Simulation summary

crystal	symmetry	case	theory	remark	result
orthorhombic Co6Ni3Cu	No. 38	(010) slab, t_film = 12.3 Å	HSEsol	doubtful: the run may have ended in a false, metastable or unconverged electronic or spin state	density of states within about 0.2 eV of the Fermi level 0.203 states/eV per atom; spin polarisation near the Fermi level -3.96 %; largest spin moment on one atom 2.297 μB
tetragonal Sc2PtPd	No. 123	V_Pd⁰, 32-atom supercell	r²SCAN-L	-	density of states within about 0.4 eV of the Fermi level 0.690 states/eV per atom
monoclinic Mg2AgGaSe3S	No. 8	-	r2SCAN	-	energy of formation -1.04 eV per atom
tetragonal UGeTe	No. 139	-	HSE06	doubtful: it includes the strain energy of another functional's geometry	energy of formation -0.94 eV per atom
tetragonal SrMg2Ir2	No. 139	(100) slab, t_film = 6.5 Å	PBEsol	-	work function 4.00 eV
monoclinic In4Ga2P3As3	No. 6	In_Ga⁰ (next to 1 As and 3 P), 24-atom supercell	HSE12s	-	calculated widest gap near the Fermi level 1.040 eV; calculated gap between filled and empty levels 1.040 eV
Ta2Pd4Au3	C2/m	(001) surface, 16.3 Å film	HSE06	-	density of states within about 0.2 eV of the Fermi level 0.319 states/eV per atom
Li2NiO2	P-3m1	(0001) surface, 4.9 Å film	PBEsol+U	-	largest spin moment on one atom 1.686 μB